Computed values

With r²SCAN, we obtain for a substitutional platinum atom paired with a substitutional tellurium atom in Si (silicon) (in its lowest form at each charge) (remark: the spin is unsure) a lowest principal value of the elastic dipole (positive if it expands the crystal) (charge 0) of -3.1 eV, a middle principal value of the elastic dipole (positive if it expands the crystal) (charge 0) of 11.9 eV and a highest principal value of the elastic dipole (positive if it expands the crystal) (charge 0) of 12.0 eV.
Calculations on a germanium-for-gallium substitution paired with a zinc-for-gallium substitution in β-gallium(III) oxide (in its lowest form at each charge) with r²SCAN (remark: the supercell may bias an open shell's anisotropy; not checked against measurements) yield a lowest principal value of the elastic dipole (positive if it expands the crystal) (charge +1, Fermi level at the valence band top) of -0.3 eV, a middle principal value of the elastic dipole (positive if it expands the crystal) (charge +1, Fermi level at the valence band top) of 2.6 eV and a highest principal value of the elastic dipole (positive if it expands the crystal) (charge +1, Fermi level at the valence band top) of 3.8 eV.
Calculations on an iron-for-gallium substitution in CuAu-type In0.5Ga0.5As (an ordered alloy, in its lowest form at each charge) with r²SCAN (remark: not checked against measurements) yield a lowest principal value of the elastic dipole (positive if it expands the crystal) (charge -1, Fermi level at the valence band top) of -1.1 eV, a middle principal value of the elastic dipole (positive if it expands the crystal) (charge -1, Fermi level at the valence band top) of -1.1 eV and a highest principal value of the elastic dipole (positive if it expands the crystal) (charge -1, Fermi level at the valence band top) of -0.2 eV.
With HSE, we obtain for S on As's site next to Sn on Ga's site in zinc-blende GaAs in F-43m (in its lowest form at each charge) (remark: the pair may not be bound) a lowest principal value of the elastic dipole (positive if it expands the crystal) (charge +2, Fermi level at the valence band top) of 5.1 eV, a middle principal value of the elastic dipole (positive if it expands the crystal) (charge +2, Fermi level at the valence band top) of 5.4 eV and a highest principal value of the elastic dipole (positive if it expands the crystal) (charge +2, Fermi level at the valence band top) of 5.4 eV.
Calculations on a niobium-for-hafnium substitution paired with an yttrium-for-hafnium substitution in monoclinic hafnia in P2_1/c, No. 14 (in its lowest form at each charge) with r²SCAN (remark: not checked against measurements) yield a lowest principal value of the elastic dipole (positive if it expands the crystal) (charge 0) of 2.7 eV, a middle principal value of the elastic dipole (positive if it expands the crystal) (charge 0) of 4.2 eV and a highest principal value of the elastic dipole (positive if it expands the crystal) (charge 0) of 7.7 eV.
Calculations on Hf on Al's site next to Y on Al's site in α-Al2O3 in R-3c (in its lowest form at each charge) with HSE (remark: the supercell may bias an open shell's anisotropy; not checked against measurements) yield a lowest principal value of the elastic dipole (positive if it expands the crystal) (charge 0) of 29.2 eV, a middle principal value of the elastic dipole (positive if it expands the crystal) (charge 0) of 46.6 eV and a highest principal value of the elastic dipole (positive if it expands the crystal) (charge 0) of 46.6 eV.
With DD-r²SCAN, we obtain for Ga on Zr's site next to Ga on Zr's site in monoclinic ZrO2 in P21/c (in its lowest form at each charge) (remark: not checked against measurements) a lowest principal value of the elastic dipole (positive if it expands the crystal) (charge -2, Fermi level at the valence band top) of -15.2 eV, a middle principal value of the elastic dipole (positive if it expands the crystal) (charge -2, Fermi level at the valence band top) of -0.3 eV and a highest principal value of the elastic dipole (positive if it expands the crystal) (charge -2, Fermi level at the valence band top) of 2.2 eV.
Calculations on a substitutional oxygen atom paired with a substitutional sulfur atom in diamond (carbon) (in its lowest form at each charge) with HSE yield a lowest principal value of the elastic dipole (positive if it expands the crystal) (charge +2, Fermi level at the valence band top) of 19.6 eV, a middle principal value of the elastic dipole (positive if it expands the crystal) (charge +2, Fermi level at the valence band top) of 19.6 eV and a highest principal value of the elastic dipole (positive if it expands the crystal) (charge +2, Fermi level at the valence band top) of 48.7 eV.